Calculated properties

diamond-cubic germanium, neutral interstitial hydrogen atom, 32-atom supercell, elemental reference states; DFT (PBE) (remark: doubtful: it includes the strain energy of another functional's geometry); formation energy E_f 1.76 eV
BiSb3SeTe5 (Cm, #8), neutral antimony interstitial, 30-atom supercell, elemental reference states; PET-OMat-S+D3(BJ) (machine-learned potential); formation energy E_f 1.63 eV
Fe2O3 (R-3c), neutral O vacancy, 40-atom cell, O-rich; DFT (PBEsol); formation energy E_f 3.43 eV
ordered W0.5Mo0.5S1.5Se0.5 (P3m1, #156), neutral sulfur vacancy (site 2 of 3), 24-atom supercell, elemental reference states; PET-OMAD-S+D3(BJ) (machine-learned potential); formation energy E_f 3.64 eV
Al3N2As (Imm2, #44), neutral arsenic vacancy, 30-atom supercell, elemental reference states; PBE+D3 (remark: doubtful: it includes the strain energy of another functional's geometry); formation energy E_f 1.43 eV
Ge3Si2C (P3m1, #156), neutral carbon vacancy, 24-atom supercell, elemental reference states; LAK (remark: doubtful: it includes the strain energy of another functional's geometry); formation energy E_f -1.85 eV
Co2NiSi6 (C2/m, #12), neutral interstitial oxygen atom, 36-atom supercell, elemental reference states; DFT-LDA (remark: doubtful: it includes the strain energy of another functional's geometry); formation energy E_f -1.76 eV
TaMo3 (R-3m), neutral Ta-on-Mo antisite, 32-atom cell, Ta-rich; optB88-vdW (remark: doubtful: it includes the strain energy of another functional's geometry); formation energy E_f -0.25 eV
MgCdZn4O6 (P2/m), neutral Cd-on-Zn antisite (site 2 of 2), 24-atom cell, from the pure elements; MACE-MPA-0 (machine-learned potential); formation energy E_f 1.19 eV
Ga2AlP3 (P3m1, #156), neutral aluminum antisite on the gallium site (site 3 of 4), 48-atom supercell, elemental reference states; DFT (PBEsol); formation energy E_f -0.33 eV
B20 cobalt monogermanide (P213, #198), neutral germanium vacancy, 32-atom host supercell, Ge-rich regime; DFT (PBEsol); formation energy E_f 2.06 eV
Ta8C5 (R-3m, #166), neutral tantalum vacancy (3-fold site), 26-atom host supercell, Ta-rich regime; DFT (r2SCAN); formation energy E_f 3.00 eV
PbTiO2S (P4mm, #99), neutral lead vacancy, 30-atom supercell, elemental reference states; DFT (PBE); formation energy E_f 2.81 eV
ordered W0.5Mo0.5PCl (P3m1, #156), neutral chlorine vacancy (next to 3 W), biaxially strained by +2.25% in the (0001) plane, supercell of 24 atoms, pure-element chemical potentials; PET-MAD-S 1.6+D3(BJ) (machine-learned potential); formation energy E_f 3.08 eV
rock-salt aluminium arsenide, neutral arsenic vacancy, 54-atom host supercell, Al-rich regime; DFT (r2SCAN) (remark: doubtful); formation energy E_f 0.60 eV
Pt2STe, neutral S vacancy in a sheet, 36-atom cell, from the pure elements; PET-OMAD-S (machine-learned potential); formation energy E_f 2.03 eV
TiC (titanium(IV) carbide) (R-3m, #166), neutral titanium vacancy, in-plane strain: +3% biaxial, plane: (111), cell size: 32 atoms, μ_C at the C-rich limit; DFT (PBEsol); formation energy E_f 7.20 eV
MoVS3Se (P3m1, #156), neutral sulfur vacancy (site 3 of 3), 24-atom supercell, elemental reference states; PET-OMat-S (machine-learned potential) (remark: doubtful: it includes the strain energy of another functional's geometry); formation energy E_f 2.88 eV
rutile molybdenum(IV) oxide (P42/mnm, #136), neutral oxygen vacancy, 24-atom host supercell, O-rich regime; LAK (remark: doubtful: it includes the strain energy of another functional's geometry); formation energy E_f 6.54 eV
ordered In0.25Ga0.5Al0.25P (P-4m2, #115), neutral gallium antisite on the indium site, 32-atom supercell, elemental reference states; MACE-MPA-0 (machine-learned potential); formation energy E_f -0.40 eV
ordered GeS0.4Te0.6 (Cm, #8), neutral tellurium vacancy (site 1 of 3), 30-atom supercell, elemental reference states; DFT (PBEsol); formation energy E_f 2.25 eV
ordered KI0.75Cl0.25 (Pm-3m, #221), neutral potassium interstitial, 32-atom supercell, elemental reference states; RPBE (remark: doubtful: it includes the strain energy of another functional's geometry); formation energy E_f 1.85 eV
ordered CdS0.5Se0.5 (P3m1, #156), neutral cadmium interstitial, 36-atom supercell, elemental reference states; WC (remark: doubtful: it includes the strain energy of another functional's geometry); formation energy E_f 1.97 eV
SnGeSiN4 (P21/m), neutral Si-on-Ge antisite, 28-atom cell, from the pure elements; vdW-DF (remark: doubtful: it includes the strain energy of another functional's geometry); formation energy E_f -3.11 eV